HfZrO4 (space group Pc), C on O's site next to interstitial H, on the O site with 2 Hf + 2 Zr neighbours at a mean 2.19 Å, net spin 1 μB at charge -2 and 0 μB at charge -3, in a metastable form at charge -2
functional: DFT (r2SCAN)
remark: one charge is never the lowest (negative U); this method missed its lab check
transition level above valence band (-2/-3): 2.24 eV
transition level below conduction band (-2/-3): 2.23 eV

H3PO4-induced splitting of Y(OH)F(H2O)-OY(OH)2(H2O) (Y2O3 model cluster) at its Y–O bond under aqueous conditions, microsolvated by 3 extra waters, 1 mol/L etchant, metal binds the entering ligand first
functional: ωB97M-V/SMD//B3LYP-D4
remark: this method missed its lab check; the vibrations don't confirm a saddle; the metal has fewer neighbors than in many solids, so may react far more easily than its film; the metal may hold too few waters; ωB97M-V's barriers on metals are below measured ones; forms with a further bridge, which can be much lower, were left out
Gibbs energy barrier at 25 °C (largest rise from the reactants or any minimum reached first): 40.7 kJ/mol
log10 of the Eyring rate per bond in s⁻¹ (25 °C, 1 mol/L of etchant): 5.7

amorphous SiO2 on monolayer MoS2, S atom (bonded to 3 Mo at 2.37 to 2.38 Å; 2.8 Å from the defect's centre; 1.5 Å into the monolayer MoS2 from the interface) at an S vacancy with added 2 F (charge -1; spin moment 1 μB; 0.7 Å into the monolayer MoS2 from the interface) in a stack
functional: PBEsol ΔSCF on HSE06+D3(BJ) geometries
remark: atoms' shifts narrowly missed their lab check; one small model of the interface; includes a wider rearrangement of the stack; atoms move off their sites
initial-state part of the S 2p shift (relative to the same atom without the defect): -0.30 eV
final-state (screening) part of the S 2p shift (relative to the same atom without the defect): 0.00 eV

2H-MoS2 (space group P63/mmc), Se on S's site next to interstitial H, 2H polytype, at the measured lattice, charge +1, atom: S with 1 H at 1.37 Å and 3 Mo at 2.37 Å, 1.4 Å from the defect
functional: PBEsol ΔSCF on r2SCAN geometries
remark: such values missed their lab check, which had only other elements
core-level S 2p binding-energy shift (relative to the perfect crystal): 1.98 eV